DFT results

Hf3Pd12Ag in P4/mmm | DFT-r2SCAN | plasma frequency 3.71 eV | rms Fermi velocity 5.74 ×10⁵ m/s | resistivity times mean free path 22.3 ×10⁻¹⁶ Ω m² | lowest plasma frequency 2.65 eV | highest plasma frequency 4.15 eV | resistivity times mean free path along best axis 18.2 ×10⁻¹⁶ Ω m²
rubidium potassium zinc fluoride Rb2KZnF6 in I4/m | DFT-r2SCAN | plasma frequency 0.92 eV | rms Fermi velocity 0.83 ×10⁵ m/s | resistivity times mean free path 50.7 ×10⁻¹⁶ Ω m² | lowest plasma frequency 0.86 eV | highest plasma frequency 1.02 eV | resistivity times mean free path along best axis 45.0 ×10⁻¹⁶ Ω m²
La-Pd-Cu compound La4PdCu in P4/mcc | DFT-r2SCAN | plasma frequency 2.48 eV | rms Fermi velocity 2.81 ×10⁵ m/s | resistivity times mean free path 24.1 ×10⁻¹⁶ Ω m² | lowest plasma frequency 2.19 eV | highest plasma frequency 2.97 eV | resistivity times mean free path along best axis 17.6 ×10⁻¹⁶ Ω m²
Mg-Rh-Ga compound MgRhGa in P-6m2 | DFT-r2SCAN | plasma frequency 6.36 eV | rms Fermi velocity 8.81 ×10⁵ m/s | resistivity times mean free path 11.1 ×10⁻¹⁶ Ω m² | lowest plasma frequency 3.79 eV | highest plasma frequency 7.31 eV | resistivity times mean free path along best axis 8.61 ×10⁻¹⁶ Ω m²
tantalum niobium carbide Ta5NbC6 in C2/m | DFT-r2SCAN | plasma frequency 7.12 eV | rms Fermi velocity 8.69 ×10⁵ m/s | resistivity times mean free path 8.70 ×10⁻¹⁶ Ω m² | lowest plasma frequency 7.01 eV | highest plasma frequency 7.26 eV | resistivity times mean free path along best axis 8.36 ×10⁻¹⁶ Ω m²
Ir-Ni-Ga compound Ir2NiGa in P4/mmm | DFT-r2SCAN | plasma frequency 3.71 eV | rms Fermi velocity 3.51 ×10⁵ m/s | resistivity times mean free path 14.7 ×10⁻¹⁶ Ω m² | lowest plasma frequency 3.35 eV | highest plasma frequency 4.34 eV | resistivity times mean free path along best axis 10.3 ×10⁻¹⁶ Ω m²
HfTiCu4 in Cmmm | DFT-r2SCAN | plasma frequency 2.99 eV | rms Fermi velocity 4.22 ×10⁵ m/s | resistivity times mean free path 23.9 ×10⁻¹⁶ Ω m² | lowest plasma frequency 1.88 eV | highest plasma frequency 3.45 eV | resistivity times mean free path along best axis 18.0 ×10⁻¹⁶ Ω m²
Fe-Rh-Ga-Al compound Fe2Rh4GaAl in P4/mmm | DFT-r2SCAN | plasma frequency 4.40 eV | rms Fermi velocity 3.12 ×10⁵ m/s | resistivity times mean free path 15.1 ×10⁻¹⁶ Ω m² | lowest plasma frequency 4.29 eV | highest plasma frequency 4.45 eV | resistivity times mean free path along best axis 13.9 ×10⁻¹⁶ Ω m²
Y-Mg-Rh-Pd compound Y3Mg3RhPd2 in P-62m | DFT-r2SCAN | plasma frequency 3.13 eV | rms Fermi velocity 3.66 ×10⁵ m/s | resistivity times mean free path 19.9 ×10⁻¹⁶ Ω m² | lowest plasma frequency 2.70 eV | highest plasma frequency 3.85 eV | resistivity times mean free path along best axis 11.9 ×10⁻¹⁶ Ω m²
FePd3Cu2 in P4/mmm | DFT-r2SCAN | plasma frequency 4.97 eV | rms Fermi velocity 5.50 ×10⁵ m/s | resistivity times mean free path 14.2 ×10⁻¹⁶ Ω m² | lowest plasma frequency 4.94 eV | highest plasma frequency 5.03 eV | resistivity times mean free path along best axis 13.3 ×10⁻¹⁶ Ω m²
yttrium zinc aluminum silicide Y3ZnAl3Si2 in P-62m | DFT-r2SCAN | plasma frequency 3.03 eV | rms Fermi velocity 4.18 ×10⁵ m/s | resistivity times mean free path 24.6 ×10⁻¹⁶ Ω m² | lowest plasma frequency 2.66 eV | highest plasma frequency 3.19 eV | resistivity times mean free path along best axis 22.6 ×10⁻¹⁶ Ω m²
Ti-Pt-Cu-Zn compound TiPtCu2Zn in P21/m | DFT-r2SCAN | plasma frequency 3.23 eV | rms Fermi velocity 3.76 ×10⁵ m/s | resistivity times mean free path 18.5 ×10⁻¹⁶ Ω m² | lowest plasma frequency 2.28 eV | highest plasma frequency 3.72 eV | resistivity times mean free path along best axis 14.3 ×10⁻¹⁶ Ω m²
La-Ga compound La3Ga in P21/m | DFT-r2SCAN | plasma frequency 3.09 eV | rms Fermi velocity 3.51 ×10⁵ m/s | resistivity times mean free path 19.6 ×10⁻¹⁶ Ω m² | lowest plasma frequency 2.53 eV | highest plasma frequency 3.42 eV | resistivity times mean free path along best axis 16.1 ×10⁻¹⁶ Ω m²
Ga5Sn in Cmmm | DFT-r2SCAN | plasma frequency 10.70 eV | rms Fermi velocity 15.5 ×10⁵ m/s | resistivity times mean free path 6.95 ×10⁻¹⁶ Ω m² | lowest plasma frequency 10.45 eV | highest plasma frequency 10.90 eV | resistivity times mean free path along best axis 6.66 ×10⁻¹⁶ Ω m²
calcium bismuth oxide Ca2BiO4 in Pbam | DFT-r2SCAN | plasma frequency 1.88 eV | rms Fermi velocity 2.52 ×10⁵ m/s | resistivity times mean free path 36.6 ×10⁻¹⁶ Ω m² | lowest plasma frequency 1.43 eV | highest plasma frequency 2.37 eV | resistivity times mean free path along best axis 22.9 ×10⁻¹⁶ Ω m²
Zr-Co-Ru-Ga compound Zr3Co2RuGa3 in P-62m | DFT-r2SCAN | plasma frequency 2.56 eV | rms Fermi velocity 2.70 ×10⁵ m/s | resistivity times mean free path 21.8 ×10⁻¹⁶ Ω m² | lowest plasma frequency 2.26 eV | highest plasma frequency 2.69 eV | resistivity times mean free path along best axis 19.7 ×10⁻¹⁶ Ω m²